Q: What does r2SCAN + T-matrix and Boltzmann transport give for a Ba-on-In substitution (BaIn) in indium gallium zinc oxide (R3m) (orientationally averaged, ordered configuration, 1×10²⁰ cm⁻³ defects in the -1 charge state, without scattering by free carriers) (remark: this method missed its lab check on dopants that give free carriers; the defect's scattering is probably a little low; the real, disordered material conducts heat much less well)?
A: The lattice thermal conductivity at 300 K with defect scattering from force-constant changes only is 20.5 W/mK.

Q: What does PBEsol (partly with r2SCAN force constants) + T-matrix and Boltzmann transport give for substitutional Mo (MoC) in carbon (Fd-3m) (q = +2, Mo relaxed off-site, no electron–phonon scattering) (remark: the same calculation in r2SCAN missed its lab check on dopants that give free carriers; from a small supercell, whose images affect the defect strongly)?
A: The lattice thermal conductivity at 300 K for a defect concentration of 1 × 10¹⁷ cm⁻³ is 2280 W/mK, the k$_{L}$ (300 K, defect conc. 1e18 cm⁻³) is 2060 W/mK, the κ$_{ph}$ (T = 300 K, n$_{def}$ = 1 × 10¹⁹ cm⁻³) is 1270 W/mK and the lattice thermal conductivity κ$_{L}$ (300 K, 1e20 defects/cm³) is 400 W/mK.

Q: What does r2SCAN + T-matrix and Boltzmann transport give for a Ni-on-Al substitution (NiAl) in wurtzite aluminum nitride (charge state -1, 2 unpaired electrons, free-carrier scattering neglected, defect concentration 1 × 10²⁰ cm⁻³) (remark: this method missed its lab check on dopants that give free carriers; the defect's scattering is probably a little low; leaves out scattering by the defect's spin or reorientation)?
A: The in-plane (⊥ c) lattice thermal conductivity at 300 K is 131 W/mK and the c-axis lattice thermal conductivity κ$_{L}$ at 300 K is 137 W/mK.

Task: estimate the PBEsol (partly with r2SCAN force constants) + T-matrix and Boltzmann transport result for a substitutional Mn impurity at the C site in 4H-SiC (P6₃mc) (4H polytype, quasi-cubic (k) C site, charge +1, 2 unpaired electrons, Mn relaxed off the site, like an interstitial beside a vacancy, no free-carrier scattering, 1e20 defects/cm³, averaged over directions) (remark: the same calculation in r2SCAN missed its lab check on dopants that give free carriers; the defect's scattering is probably a little low; leaves out scattering by the defect's spin or reorientation; from a small supercell, whose images affect the defect strongly).
Answer: lattice thermal conductivity at 300 K with a boundary scattering length of 20 nm 21.2 W/mK, lattice thermal conductivity at 300 K with a boundary scattering length of 100 nm 38.9 W/mK and lattice thermal conductivity at 300 K with a boundary scattering length of 1000 nm 62.8 W/mK